According to r2SCAN, lanthanum platinum boride (LaPt$_3$B) in #99 has a V/N of 16.8 Å3/atom.
At the r2SCAN+D4 level, platinous bromide (PtBr$_2$) in #12 shows a V/N of 27.6 Å3/atom.